DFT results

- SiO2 on the polar planes of GaN, Ga dangling bond (backed by three N) with Si in place of the Ga (charge +2; 1.3 Å into the GaN from the interface at the Ga face (0001) of GaN; nearest its centre are Si at 0.0 Å, N at 1.7 Å and N at 1.7 Å) in a stack: PBEsol on HSE06 geometries (remark: atoms' shifts narrowly missed their lab check; one small model of the interface) defect-induced ΔE_B(N 1s) (initial state, averaged over 3 atoms 1.7 Å from the defect center) 1.61 eV, defect-induced N 1s core-level binding-energy shift without final-state effects, for an individual atom 2.7 Å from the defect centre 1.20 eV, defect-induced Ga 2p core-level binding-energy shift without final-state effects, for an individual atom 2.8 Å from the defect centre 1.22 eV, defect-induced ΔE_B(Ga 2p) (initial state, averaged over 2 atoms 2.9 Å from the defect center) 1.24 eV, initial-state Ga 2p core-level shift (CLS) in binding energy due to the defect for a single atom at 3.2 Å from its centre (3rd highest in value of 3 inequivalent sites there) 1.01 eV, initial-state Ga 2p shift from the defect for the 2nd highest-valued of 3 atom sorts at 3.2 Å from the defect's centre, averaged over 2 atoms 1.08 eV
- Si3N4 on the polar planes of GaN, N dangling bond (backed by two Si and one Ga) (charge -1; 1.1 Å into the amorphous Si3N4 from the interface at the Ga face (0001) of GaN; nearest its centre are N at 0.0 Å, Si at 1.7 Å and Si at 1.7 Å) in a stack: PBEsol on HSE06 geometries (remark: atoms' shifts narrowly missed their lab check; one small model of the interface) defect-induced N 1s core-level binding energy shift (initial-state approximation, single atom at 2.8 Å from the defect centre, highest-valued of 3 groups there) -0.55 eV, defect-induced N 1s core-level binding energy shift (initial-state approximation, mean of 2 atoms at 2.9 Å from the defect centre, lower-valued of 2 groups there) -0.54 eV, initial-state N 1s BE shift due to the defect for the atom with the higher of 2 distinct values 2.9 Å from its center -0.50 eV, defect-induced N 1s core-level binding-energy shift without final-state effects, for an individual atom 3.0 Å from the defect centre -0.43 eV, defect-induced Si 2p core-level binding-energy shift without final-state effects, for an individual atom 3.1 Å from the defect centre -0.58 eV, defect-induced N 1s core-level binding-energy shift without final-state effects, for an individual atom 3.1 Å from the defect centre -0.44 eV